Simulation summary

Formula  Space group  System  Theory  Remark  Result  measured
AlGa2InP4  Cm, No. 8  (010) facet, 9.8 Å slab  HSE06@PBE  -  calculated direct band gap 2.427 eV  -
GeSiCSn  P3m1, No. 156  (11-20) facet, 3.7 Å slab  PET-OMat-S (machine-learned potential)  -  surface energy 0.7 J/m^2  -
tetragonal SnO  -  biaxially strained by -0.75% in the (001) plane  vdW-DF  -  density of states within about 0.4 eV of the Fermi energy 0.036 states/eV per atom  -
chalcopyrite InCuS2  -  (110) facet, 3.9 Å slab  GGA-PBE  -  mean nearest-neighbor separation 2.322 Å; slab thickness d between the centres of the outermost atoms 2.513 Å; minimum distance between any two atoms 2.223 Å  -
orthorhombic perovskite NbRbO3  -  neutral Nb vacancy, 30-atom simulation cell  r²SCAN  -  average outward displacement of the defect's nearest neighbors -0.227 Å; max. displacement of host atoms 1.693 Å  -
KMo3Se3  P63/m  -  LDA  -  calculated E_LUMO − E_HOMO 0.000 eV  -
ZnSe  -  film, in (110) orientation,, about 12 Å thick, with sulfur in place of the outermost selenium  GGA-PBEsol  -  calculated direct band gap 1.672 eV  -
Pt2Mo  Immm, No. 71  (001) facet, 4.2 Å slab  GGA-PBE  -  surface energy 2.4 J/m^2  -
ordered Mg0.75Zn0.25O  Pmmm, No. 47  neutral O vacancy (site 2 of 3), 32-atom simulation cell  GGA-PBEsol  -  calculated maximum gap around the Fermi energy 2.586 eV; calculated E_LUMO − E_HOMO 2.586 eV  -
FeMn  P4/mmm, No. 123  -  PET-OMat-S (machine-learned potential)  -  average volume per atom 11 A^3/atom  -
TiSnS4  P2/m  -  PBE+D3(BJ)  -  average layer spacing d_avg 5.587 Å  -
ordered Ge0.5Si0.5O2  C2221, No. 20  (110) facet, 15.0 Å slab  GGA-PBE  -  ionization energy 8.3 eV  -
FeB-type TiSi  Pnma, No. 62  (100) facet, 6.5 Å slab  optB86b-vdW  -  vacuum work function 3.2 eV  -
TiSiC2  P63mc, No. 186  (11-20) facet, 8.1 Å slab  GGA-PBEsol  -  surface energy 2.2 J/m^2  -
spinel Fe2MgO4  -  -  HSE06  not the ground state  net spin moment 1.4 μB per atom  saturation moment per atom = 0.157 μB (spinel)
SnO2  Cmmm  under -2.4% of biaxial strain in the (110) plane  GGA-PBE  -  a-axis length 6.669 Å; lattice parameter b 6.894 Å; c 3.165 Å  -